compound & symmetry & method & remark & magnetic moment [μB/atom] & observed \\
\hline
FeGe(OH)6 & P1 & PBE+U & - & 0.00 & - \\
GdC2 & I4/mmm & GGA-PBE & in its own antiferromagnetic order & 0.00 & - \\
wolframite-type FeWO4 & - & HSEsol & in its own antiferromagnetic order & 0.00 & - \\
ScCo2 & Fd-3m & rVV10 & - & 0.56 & - \\
MnGeAs2 & I-42d & PBE+U & in its own antiferromagnetic order & 0.00 & - \\
Heusler Ru2MnSi & Fm-3m & vdW-DF-cx & in its own antiferromagnetic order & 0.00 & - \\
L12 YPd3 & Pm-3m & revPBE & - & 0.00 & - \\
FeSi2 & Cmce & HSEsol & - & 0.00 & - \\
ZrIr & Pm-3m & GGA-PBE & - & 0.00 & - \\
NaVSi2O6 & C2/c & PBE0 & in its own antiferromagnetic order & 0.00 & - \\
calcite-type CoCO3 & - & PBE+U & in its own antiferromagnetic order & 0.00 & - \\
ε-CoSi & - & revPBE & - & 0.00 & - \\
RbOs2O6 & Fd-3m & revPBE+D3 & - & 0.00 & - \\
D03 Fe3Si & - & rev-vdW-DF2 & - & 1.23 & saturation moment per atom 1.15 μB (D0_3, polycrystal, 300 K, MPMS magnetometry) \\
α-Co2SiO4 & - & rev-vdW-DF2 & in its own antiferromagnetic order & 0.00 & - \\
EuIr2Si2 & I4/mmm & GGA-PBE & in its own antiferromagnetic order & 0.00 & - \\
orthorhombic CuGeO3 & - & HSE06+D3 & in its own antiferromagnetic order & 0.00 & - \\
mullite-type Bi2Fe4O9 & - & vdW-DF3-opt2 & in its own antiferromagnetic order & 0.00 & - \\
Bi2MnTe4 & R-3m & r²SCANh & in its own antiferromagnetic order & 0.00 & - \\
URu2Si2 & I4/mmm & HSE06+D3 & - & 0.52 & - \\
marokite (CaMn2O4) & - & AM05 & in its own antiferromagnetic order & 0.00 & - \\
Heusler Rh2MnGe & Fm-3m & PBE0 & - & 1.26 & saturation moment per atom 1.07 μB (L2_1) \\
La3Ni & Pnma & AM05 & - & 0.00 & - \\
Ni3TeO6 & R3 & optB88-vdW & - & 0.20 & - \\
Fe2GeO4 & Fd-3m & rVV10 & - & 1.14 & - \\
Th7Rh3 & P63mc & SCAN & - & 0.00 & - \\
Cr2N & P-31m & optB88-vdW & in its own antiferromagnetic order & 0.00 & - \\
Mn3Sn & P63/mmc & GGA-PBEsol & in its own antiferromagnetic order & 0.00 & - \\
MnSiO3 & P2_1/c & HSE06 hybrid DFT & in its own antiferromagnetic order & 0.00 & - \\
GaV4S8 & F-43m & vdW-DF2 & - & 0.38 & saturation moment per atom 0.062 μB \\
Ti3SiC2 & P63/mmc & HSEsol & - & 0.00 & - \\
BaFe2Se3 & Pnma & PBE0 & in its own antiferromagnetic order & 0.00 & - \\